{"compound": "Mo self-diffusion along the coincidence interface of Mo(110) with N-terminated WC-type TaN(0001)", "system": "15:14 lattice match, 0.4° rotation, strains of 1.4% and -0.7% in TaN", "method": "RPBE", "remark": "the same calculation in r2SCAN missed its lab check; an idealized interface; may depend on the cell's width", "migration barrier of the Mo self-interstitial (along [-111]) [eV]": 3.69, "migration barrier of the Mo self-interstitial (along [1-12]) [eV]": 3.69}